Simulation summary

Formula & Space group & Case & Method & Remark & Result \\
\hline
defect complex V_O + 2 H near the heterointerface of an amorphous ZrO2 film on amorphous SiO2 & - & in the amorphous ZrO2, 1.2 Å away from interface 1 & r2SCAN & one site in one model; the passivant doesn't stay bonded at the defect; the defect moves or rebonds away from this site; this method missed its lab check & O-H bond length (charge state +4) 0.976 Å; harmonic O-H stretch wavenumber (charge state +4) 3557 cm-1; anharmonic O-H stretch wavenumber (charge state +4) 3354 cm-1; harmonic O-D stretch wavenumber (charge state +4) 2590 cm-1; anharmonic O-D stretch wavenumber (charge state +4) 2481 cm-1 \\
initially bare rutile GeO2(110), after replacing 2.8 O per nm² by 2 F each & - & reaction O(surface) + F2(g) → 2 F(surface) + 1/2 O2(g), 1.07 nm² cell & r2SCAN+rVV10 & not checked against measurements; sensitive to the slab's thickness & mean reaction energy (from zero up to this coverage) -4.74 eV \\
OH-covered monoclinic HfO2(-111) (2.3 terminal OH nm⁻², 2.3 bridging OH nm⁻²) & - & band of the O-H stretch of hydrogen-bonded OH bonded to two Hf (the 3rd highest in wavenumber of 3 such; one mode per cell) at the reacting site after the step O-H* + TaCl5 → O-TaCl4* + HCl, slab model with a cell area of 1.3 nm² & rev-vdW-DF2 & such values missed their lab check in r2SCAN+rVV10; the product may have lower forms & harmonic wavenumber 2891 cm-1 \\
zinc-blende gallium phosphide & - & Ga on the P site (GaP), charge -1, spin 1/2, about Cs symmetry, nucleus: Ga with 1 Ga at 2.36 Å and 3 P at 2.36 to 2.40 Å, 2.36 Å from the atom with the most spin, mean of 2 alike & HSE06 & the isotropic part lacks core polarization & isotropic ⁶⁹Ga hyperfine coupling a 68.4 MHz; axial ⁶⁹Ga hyperfine coupling b (A∥ = a + 2b) 10.5 MHz \\
gas-phase dissociative ionization e⁻ + Ti(vinyl)(NMe2)3 → Ti(NMe2)3⁺ + C2H3 + 2 e⁻ & - & - & r2SCAN-D4//ωB97X-D3(BJ) & not checked against measurements & thermochemical threshold energy at 0 K 8.50 eV \\
InGaZnO4 in the amorphous state & - & O atom (bonded to 1 In and 2 Ga; 2.81 Å from the defect) at an O vacancy with one H 2.6 Å away (charge -1; as H on metal; the missing O was bonded to 1 In, 1 Ga and 1 Zn; the metals nearest to the vacant site are In at 1.5 Å, Ga at 1.6 Å, Ga at 2.6 Å, Ga at 3.5 Å and Ga at 3.6 Å) & HSE06 on r2SCAN geometries & such values missed their lab check; a learned potential made the glass; the structure isn't a minimum in HSE06; metals trap two of the electrons, and in HSE06 such forms are almost never as stable as charge +1 & quadrupole coupling C_Q of ¹⁷O 3.49 MHz \\
polar o-phase (Pca21) Hf0.5Zr0.5O2 (111) layer between two grounded Ir (111) contacts & - & 6 cation planes thick, ordered alloy, fcc Ir strained to fit the film, abrupt single-domain model, polarization counted from cubic fluorite, with 1/2 F added for each outermost cation at its top interface, polarized away from the top interface & r2SCAN+rVV10 & the same calculation in HSE06 missed its lab check & electron barrier (interface that the polarization points away from) 2.35 eV; electron barrier (interface that the polarization points toward) 2.33 eV; hole barrier (interface that the polarization points away from) 2.22 eV; hole barrier (interface that the polarization points toward) 2.25 eV \\
silicon (111) surface with one CH3 bonded to every outermost atom & - & surface Si atom (bonded to 3 Si, and to O of the adsorbate; 2.0 Å below the adsorbate-free surface's top heavy atom) beside reacted N2O (turned into CH3N2O (with CH3 from the slab, on Si)), surface concentration Γ = 0.87 nm⁻² & r2SCAN on r2SCAN+rVV10 geometries & other products may be lower & Bader charge of Si (ground state) 0.56 e; Bader charge of Si (with the core hole, counting its charge) -0.41 e \\
cobalt aluminide (CoAl) & Pm-3m & bound Ar–vacancy pair, with the vacancy on the Al site,, Ar coordinated by 8 Co and 6 Al & r2SCAN & run without spin, though r2SCAN would give the crystal moments & shortest Ar-Co distance 2.55 Å; shortest Ar-Al distance 2.87 Å; distance of Ar from the nearest ideal Al site (a vacated one) 0.00 Å \\
bare β-Ga2O3(010) & - & ordered monolayer of the sulfonic acid C4H10O3S (R-SO3H → RSO3* + H*, R = butyl, H* on a surface anion), 1.46 molecules per nm², 1 per cell & BEEF-vdW on rev-vdW-DF2 geometries & not checked against measurements; the uncoated surface has a lower, rebuilt form & reaction energy per molecule (from the uncoated surface and the gas, negative if favourable) -3.25 eV \\
reaction H2* + Cl* → HCl* + H* on Ni-terminated δ-Ni2Si(100) (axes b < a < c) precovered with 5.7 Cl per nm² & - & periodic surface cell of 1.05 square nanometres & harmonic transition-state theory on optB88-vdW//rev-vdW-DF2 & the same calculation in rev-vdW-DF2 missed its lab check on clean surfaces' barriers; an adsorbed state may be short-lived & log10 of the backward rate constant in s⁻¹ (300 °C, per site at unit coverages) 7.9 \\
WSe2 & - & recoiling W atom, 2H polytype, bonded to 6 Se, 150-atom cell at 0 K, at r2SCAN+rVV10's lattice, kicked along [-0.32 1 -0.68 -0.47], 16° from pointing at a bonded neighbour, on a line that passes 0.7 Å from the Se atom 2.4 Å ahead, one trajectory after a recoil of 29.7 eV & r2SCAN molecular dynamics & - & time of the highest potential energy 187.3 fs; distance of the struck atom from its site (at the highest potential energy) 3.96 Å; closest Se-Se approach in the cell 1.84 Å; closest Se-W approach in the cell 1.81 Å; closest W-W approach in the cell 2.32 Å \\
α-quartz SiO2 & P3221 & Zr on Si's site next to Zr on Si's site, charge +1, spin 1/2, about C1 symmetry, nucleus: Si with 4 O at 1.61 Å, 4.24 Å from the atom with the most spin & DD-PBE0 on HSE06 geometries & the isotropic part lacks core polarization & isotropic ²⁹Si hyperfine coupling a -0.69 MHz; axial ²⁹Si hyperfine coupling b (A∥ = a + 2b) -0.23 MHz \\
Pd2Al3 & P-3m1 & unsupported (11-20) film with a thickness of 0.42 nm, made, 2-monolayer film, J ∥ [1-100], 300 K & RPBE on rescaled r2SCAN geometries & not checked against measurements & ballistic conductance per width 5.50 G₀/nm; ballistic conductance per cross-sectional area 0.997 ×10¹⁵ S/m²; ratio to the bulk's ballistic conductance per area 1.78; ratio to the bulk's conductivity (at the same constant relaxation time) 1.12 \\
germanium-I & - & substitutional Pt atom (PtGe), at the measured lattice, charge +1, spin 1/2, about C3v symmetry, nucleus: Pt with 4 Ge at 2.41 Å, part of the defect and with the most spin & PBEsol on HSE06 geometries & transition-metal guests' couplings missed their lab check; sensitive to the k-mesh; much of the isotropic part may be the PAW potential's error; rough, as it's sensitive to the k-mesh; the orbital term is left out, and may be large & isotropic ¹⁹⁵Pt hyperfine coupling a -59.1 MHz \\
amorphous oxide of Ga and Zn in the atomic ratio 5:1 & - & O atom (bonded to 2 Ga and 1 Zn at 1.81 to 2.00 Å) (the higher in coupling of 2 such), quenched sample no. 8, free of defects & HSE06 on r2SCAN geometries & such values missed their lab check; a learned potential made the glass & quadrupole coupling C_Q of ¹⁷O 6.32 MHz \\